methylated amorphous SiO2 as a model for SiOCH, with 2.8 Si–CH3 nm⁻² and 1.4 OH nm⁻², reaction O-H* + SiH2(NEt2)2 → O-SiH(NEt2)2* + H2 (SiH2(NEt2)2 = bis(diethylamino)silane), 1.45 nm² cell, gas at 10 Pa
functional: transition-state theory on optB88-vdW//r²SCAN+rVV10
remark: r2SCAN+rVV10 missed its lab check on sticking probabilities; one patch of a glass that a learned potential made; the slab may have a lower form; with estimated vibrations
log10 of the rate constant of the reaction from the adsorbed state in s⁻¹ (250 °C): -2.5